[r2SCAN] rhombohedral MoTa6 (R-3m): DOS(EF) (with SOC) = 1.12 per eV per atom
[r2SCAN+rVV10] monoclinic F6Sn2Zn (C2/m), 119Sn Mössbauer spectrum: isomer shift (IS) at the Sn site relative to CaSnO3 or SnO2 = 3.94 mm/s, quadrupolar splitting for Sn = 1.30 mm/s, electric field gradient Vzz at Sn = -15.3 ×10²¹ V/m², asymmetry parameter η of the Sn EFG tensor = 0.36